Calculated properties

Within perturbation theory (r2SCAN), orthorhombic MgCdO$_{2}$ (space group Pna2$_{1}$) (temperature: 900, bands: hse06, carriers: electrons, doping: 19) is found to have a high-frequency dielectric constant ε$_{∞}$ used in the AMSET calculation of 3.8. Within perturbation theory (r2SCAN), cubic Al$_{8}$SbAs$_{7}$ (space group F-43m) is found to have a high-frequency dielectric constant ε$_{∞}$ used in the AMSET calculation of 8.5. monoclinic Cu$_{2}$SiSe$_{3}$ (space group Cc) (temperature: 600, bands: hse06, carriers: holes, doping: 19) was studied in perturbation theory (r2SCAN), where its high-frequency dielectric constant ε$_{∞}$ used in the AMSET calculation equals 10.2. monoclinic Ga$_{2}$Te$_{2}$S (space group Cc) was studied in perturbation theory (r2SCAN), where its high-frequency dielectric constant ε$_{∞}$ used in the AMSET calculation equals 7.8.